| Compound | Symmetry | System | Theory | Remark | Result |
|---|---|---|---|---|---|
| MgCd2Se2S | Cmc21 | - | a search for surface states (r2SCAN+rVV10) | may differ on a face or cut of like energy | calculated in-gap extent of unoccupied surface states below the bulk CBM 0.00 eV; calculated extent of occupied surface states into the band gap 0.00 eV; calculated energy range of the band gap covered by surface states 0.00 eV |
| Li2CaSiO4 | I-42m | - | G0W0 from r2SCAN, before the exciton | - | calculated Eg (G0W0, no excitonic correction) 8.61 eV |
| chromium silicide Cr5Si | Cmmm | without spin polarization | r²SCAN | - | density 7.06 g/cc; atomisation energy per atom 3.65 eV per atom; density of states at the Fermi energy 0.348 per eV per atom |
| 3R-NbS2 | - | (11-20) face | r2SCAN+D4 | - | specific surface energy 1.3 J m⁻² |
| Ce-Co-Ga compound CeCoGa | C2/m | (100) face, without spin polarization | r²SCAN | - | workfunction 3.3 eV |
| lanthanum aluminum antimonide La2AlSb4 | P-4m2 | - | r2SCAN+rVV10, at 300 K with vibrations | - | mean atomic volume at T = 300 K (r²SCAN, lattice vibrations included) 29.64 Å³ per atom |
| GaTi4N3H2 | P63/mmc | without spin polarization | r²SCAN | - | density 5.50 g/cc; atomisation energy per atom 5.25 eV per atom; density of states at the Fermi energy 0.292 per eV per atom |
| ZnBeSi2N4 | I-4 | (100) surface | r²SCAN | on (100), nearest to Si and Zn | r2SCAN H2* dissociation barrier 0.60 eV; Ea(H2(g) dissociative adsorption, r2SCAN) 0.46 eV; r2SCAN saddle-point energy for H2 dissociation 0.46 eV |